DFT results

compound, case, theory, remark, O–Hf bond length [Å], bond length between surface O and adsorbate Si [Å], H···A hydrogen-bond length (accepted from O) [Å]
amorphous HfO2 with 6.7 OH per nm², "surface O atom (bonded to Hf, and to Si of the adsorbate; accepting an H bond from O; 1.1 Å below the adsorbate-free surface's top heavy atom) beside reacted Si2Cl6 (split into Cl5Si2 (on O) and Cl (with no bond to the surface)), coverage 0.84 per nm²", r2SCAN+rVV10, "one small patch, and a learned potential made the glass; other products may be lower", 2.09, 1.60, 1.68